Calculated properties

According to AM05, Al3GaP2As2 (Amm2) has a mean electron effective mass of 0.32 electron masses.